DFT results

According to MACE-MPA-0 (machine-learned potential), YTiN (P4/nmm, no. 129) has an elastic constant C44 of 84.00 GPa, a Poisson's ratio (Hill average) of 0.265, a longitudinal speed of sound in a polycrystal of 6.734 km/s, a transverse speed of sound in a polycrystal of 3.808 km/s and an elastic Debye temperature of 502.2 K.
At the DFT (r2SCAN) level, BeO (P42/mnm, no. 136) ((001) plane strained biaxially by -1.2%) shows a lattice constant a of 4.557 Å, a lattice constant c of 2.701 Å, a density of 2.962 g/cm³, a mean distance to the nearest neighbour of 1.610 Å, a shortest distance from O to its first shell of neighbours of 1.610 Å and a longest distance from O to its first shell of neighbours of 1.661 Å. Experiment gives unstrained BeO (rutile, P42/mnm) a density of 2.69 g/cm³ (high-temperature form, above about 2050 C). Experiment gives unstrained BeO (β, P42/mnm) a = 4.75, c = 2.74 Å (high-temperature phase, prepared at 2100 C, X-ray diffraction).
At the DFT (r2SCAN) level, ordered Mg0.5Cd0.5Sc (P4/mmm, no. 123) shows a resistivity at 300 K of 33.3 μΩ cm.
According to SCAN+rVV10, Sn4N (Cmmm, no. 65) has a formation energy of 0.41 eV/atom.
At the hybrid DFT (HSE06) level, HfTaPt10 (C2/m, no. 12) ((001) plane strained biaxially by -3%) shows a calculated band gap of 0.00 eV.
According to MACE-MPA-0 (machine-learned potential), MgSn2BiAs (Cmc21, no. 36) has a formation energy of -0.06 eV/atom.
At the DFT (r2SCAN) level, Sc5Co4Ni (P4/mmm, no. 123) (+2.4% uniaxial deformation along [100]) shows a volume of 15.7 Å³/atom.
According to EAM (force field), ordered Mo0.25W0.75 (Immm, no. 71) (in the TaW3 lattice) (remark: without LO-TO splitting) has a highest zone-center phonon of 245 cm-1.
At the r2SCAN+D4 level, Ba2CaCdC4O12 (Pm, no. 6) (remark: doubtful) shows a hole mass (harmonic mean over directions) of 2.622 m_e.
At the DFT (r2SCAN) level, LiScAlBiO6 (R3, no. 146) shows a volume of 11.0 Å³/atom.
According to RS-DDH, AlSe (C2/m, no. 12) has a calculated smallest direct gap of 3.061 eV.
According to DFT (PBEsol), Fe2Pt3Ni (C2/m) has a magnetic moment of 1.28 μB/atom.